compound; symmetry; method; remark; energy of mixing from ScAsSe3 and ScSbSe3 in the P21/m structure [meV/atom]
Sc2SbAsSe6; Pm; HSE; doubtful: it includes the strain energy of another functional's geometry; 5.998